When InRuBa$_2$O$_6$ (Fm-3m, #225) (+1.5% biaxial strain in the (111) plane) is calculated with r2SCAN+D3(BJ)-ATM (remark: not the ground state), the magnetization M is 0.30 μ_B/atom.